cubic Cu3In (Pm-3m, no. 221) by DFT-PBEsol -> volume per atom 14 Å³/atom
tetragonal ordered Sn0.625Ge0.375O (P4mm, no. 99), P4mm order with 50% unlike pairs by vdW-DF-cx -> theoretical energy gap 0.7 eV
In2GaSb3 (I-4m2) by DFT-r2SCAN (remark: doubtful: it includes the strain energy of another functional's geometry) -> formation enthalpy -0.2 eV/atom
orthorhombic lithium tellurate (Cmcm, no. 63) by revPBE (remark: doubtful) -> reciprocal of the direction-averaged inverse hole effective mass 2.521 m_e
AlC3V4 MAX phase by DFT-PBE -> cell parameter a 2.926 Å, lattice constant c 22.81 Å, D_calc 5.239 g cm⁻³, mean NN distance 2.126 Å, shortest C–neighbor distance in the first coordination shell 1.999 Å, first-shell C bond distance (max.) 2.096 Å [experimental value: a = 2.93, c = 22.74 Å, density 5.16 g/cm³ (theoretical density from lattice parameters)]
triclinic ordered ZrBr2.5Cl1.5 (P1, no. 1) by PBE+D2 -> theoretical energy gap 2.8 eV
tetragonal Ge2HfO8Zr (I-4m2, no. 119) by DFT-PBE -> conduction-band effective mass 0.49 m_e
Cr2CN (P-6m2), +2.4% biaxial strain in the (10-10) plane, other dimensions held by DFT-PBE -> density of states within about 0.2 eV of the Fermi energy 0.492 states/eV per atom